First-principles data

Q: What does PBE-D4 give for beryllium zeolitic imidazolate framework with chlorine in the 2-position and nitrogen in the 4,5-positions?
A: The refractive index is 1.362, the zero-frequency dielectric constant is 2.08 and the density ρ is 1.14 g cm⁻³.

Task: estimate the PBE-D3 result for TON-framework SiGeO₄ containing 1 –CF₂– bridges.
Answer: refractive index 1.540, zero-frequency dielectric constant 4.28 and density ρ 2.66 g cm⁻³

Task: estimate the HSE06+D3, of the electrons alone, at long wavelengths result for monoclinic Al₃AsSe₃ (space group Cm, No. 8).
Answer: refractive index 2.473 and birefringence Δn 0.016

Task: estimate the r²SCAN, of the electrons alone, at long wavelengths result for monoclinic Ag₂Si₂O₅ (space group Pc, No. 7).
Answer: refractive index 1.779 and birefringence Δn 0.106

Q: What does PBE perturbation theory give for Zn ZIF with Br at position 2 and Cl at 4 and 5?
A: The refractive index is 1.507.

Task: estimate the PBE-D4 result for cadmium zeolitic imidazolate framework with the CH₃ group in the 2-position and bromine in the 4,5-positions.
Answer: refractive index 1.455, zero-frequency dielectric constant 2.49 and diameter of the largest included sphere (D_i) 9.88 Å

Q: What does r²SCAN, of the electrons alone, at long wavelengths give for monoclinic Hg₂PCl₂ (space group C2/m, No. 12)?
A: The refractive index is 2.516 and the birefringence Δn is 0.137.

Task: estimate the PBE-D3 result for cadmium zeolitic imidazolate framework with chlorine in the 2-position and bromine in the 4,5-positions.
Answer: refractive index 1.499, zero-frequency dielectric constant 2.63 and diameter of the largest included sphere (D_i) 8.86 Å